| Compound | Symmetry | Theory | Result |
|---|---|---|---|
| CaCu2O4 | Pmna | r2SCAN shifted to the HSE06 gap | refractive index at long wavelengths 2.39; electronic permittivity 5.70; refractive index at 589 nm 2.63; birefringence at long wavelengths 0.544; birefringence at 589 nm 0.719; onset of direct absorption at 1 per μm 2.70 eV |
| Al2Au2Dy | P4/nmm | r2SCAN | elastic constant (C11) 166 GPa; elastic constant (C12) 73.5 GPa; elastic constant (C13) 96.9 GPa; elastic constant (C33) 165 GPa; elastic constant (C44) 43.8 GPa; elastic constant (C66) 33.6 GPa |